## gallium antimonate (GaSbO4) (Cmmm)
DFT-r2SCAN results
one-dimensional r.m.s. amplitude of vibration of gallium atoms at 0 K: 0.035 Å
one-dimensional r.m.s. amplitude of vibration of antimony atoms at 0 K: 0.028 Å
one-dimensional r.m.s. amplitude of vibration of oxygen atoms at 0 K: 0.052 Å

## Cu6Eu2P5 (I4/mmm)
DFT-r2SCAN results
one-dimensional r.m.s. amplitude of vibration of europium atoms at 0 K: 0.034 Å
one-dimensional r.m.s. amplitude of vibration of copper atoms at 0 K: 0.051 Å
one-dimensional r.m.s. amplitude of vibration of phosphorus atoms at 0 K: 0.049 Å

## X2-lutetium orthosilicate (C2/c)
DFT-r2SCAN results
one-dimensional r.m.s. amplitude of vibration of lutetium atoms at 0 K: 0.030 Å
one-dimensional r.m.s. amplitude of vibration of silicon atoms at 0 K: 0.039 Å
one-dimensional r.m.s. amplitude of vibration of oxygen atoms at 0 K: 0.056 Å

## La4N2S3 (C2/c)
DFT-r2SCAN results
one-dimensional r.m.s. amplitude of vibration of lanthanum atoms at 0 K: 0.035 Å
one-dimensional r.m.s. amplitude of vibration of nitrogen atoms at 0 K: 0.058 Å
one-dimensional r.m.s. amplitude of vibration of sulfur atoms at 0 K: 0.056 Å

## AsBe2P3Sn2 (C2)
DFT-r2SCAN results
one-dimensional r.m.s. amplitude of vibration of beryllium atoms at 0 K: 0.068 Å
one-dimensional r.m.s. amplitude of vibration of tin atoms at 0 K: 0.036 Å
one-dimensional r.m.s. amplitude of vibration of arsenic atoms at 0 K: 0.040 Å
one-dimensional r.m.s. amplitude of vibration of phosphorus atoms at 0 K: 0.048 Å

## GdLa15O24 (C2)
DFT-r2SCAN results
one-dimensional r.m.s. amplitude of vibration of lanthanum atoms at 0 K: 0.032 Å
one-dimensional r.m.s. amplitude of vibration of gadolinium atoms at 0 K: 0.031 Å
one-dimensional r.m.s. amplitude of vibration of oxygen atoms at 0 K: 0.060 Å

## BiCO3 (R-3m)
r2SCAN+rVV10 results
one-dimensional r.m.s. amplitude of vibration of bismuth atoms at 0 K: 0.035 Å
one-dimensional r.m.s. amplitude of vibration of carbon atoms at 0 K: 0.055 Å
one-dimensional r.m.s. amplitude of vibration of oxygen atoms at 0 K: 0.067 Å

## tetraindium triselenide (In4Se3) (Pnnm)
r2SCAN+rVV10 results
one-dimensional r.m.s. amplitude of vibration of indium atoms at 0 K: 0.047 Å
one-dimensional r.m.s. amplitude of vibration of selenium atoms at 0 K: 0.047 Å

## GaIrMnO6 (C2/c)
r2SCAN+U results
one-dimensional r.m.s. amplitude of vibration of manganese atoms at 0 K: 0.039 Å
one-dimensional r.m.s. amplitude of vibration of gallium atoms at 0 K: 0.037 Å
one-dimensional r.m.s. amplitude of vibration of iridium atoms at 0 K: 0.025 Å
one-dimensional r.m.s. amplitude of vibration of oxygen atoms at 0 K: 0.052 Å

## HgMg2Se4Zn (I-42m)
r2SCAN+rVV10 results
one-dimensional r.m.s. amplitude of vibration of magnesium atoms at 0 K: 0.061 Å
one-dimensional r.m.s. amplitude of vibration of mercury atoms at 0 K: 0.045 Å
one-dimensional r.m.s. amplitude of vibration of zinc atoms at 0 K: 0.050 Å
one-dimensional r.m.s. amplitude of vibration of selenium atoms at 0 K: 0.045 Å

## MoO7SeZn2 (P21)
DFT-r2SCAN results
one-dimensional r.m.s. amplitude of vibration of zinc atoms at 0 K: 0.046 Å
one-dimensional r.m.s. amplitude of vibration of molybdenum atoms at 0 K: 0.039 Å
one-dimensional r.m.s. amplitude of vibration of selenium atoms at 0 K: 0.040 Å
one-dimensional r.m.s. amplitude of vibration of oxygen atoms at 0 K: 0.066 Å

## In4Se8Sn (R3m)
r2SCAN+rVV10 results
one-dimensional r.m.s. amplitude of vibration of indium atoms at 0 K: 0.044 Å
one-dimensional r.m.s. amplitude of vibration of tin atoms at 0 K: 0.042 Å
one-dimensional r.m.s. amplitude of vibration of selenium atoms at 0 K: 0.045 Å

## AsBiNiO5 (P-1)
r2SCAN+U results
one-dimensional r.m.s. amplitude of vibration of bismuth atoms at 0 K: 0.031 Å
one-dimensional r.m.s. amplitude of vibration of nickel atoms at 0 K: 0.040 Å
one-dimensional r.m.s. amplitude of vibration of arsenic atoms at 0 K: 0.035 Å
one-dimensional r.m.s. amplitude of vibration of oxygen atoms at 0 K: 0.058 Å

## dysprosium oxysulfate (Dy2O2(SO4)) (C2/c)
DFT-r2SCAN results
one-dimensional r.m.s. amplitude of vibration of dysprosium atoms at 0 K: 0.030 Å
one-dimensional r.m.s. amplitude of vibration of sulfur atoms at 0 K: 0.039 Å
one-dimensional r.m.s. amplitude of vibration of oxygen atoms at 0 K: 0.057 Å

## erbium(III) selenite (Er2(SeO3)3) (P-1)
DFT-r2SCAN results
one-dimensional r.m.s. amplitude of vibration of erbium atoms at 0 K: 0.032 Å
one-dimensional r.m.s. amplitude of vibration of selenium atoms at 0 K: 0.039 Å
one-dimensional r.m.s. amplitude of vibration of oxygen atoms at 0 K: 0.064 Å

## orthorhombic lutetium orthoaluminate
DFT-r2SCAN results
one-dimensional r.m.s. amplitude of vibration of lutetium atoms at 0 K: 0.029 Å
one-dimensional r.m.s. amplitude of vibration of aluminum atoms at 0 K: 0.041 Å
one-dimensional r.m.s. amplitude of vibration of oxygen atoms at 0 K: 0.050 Å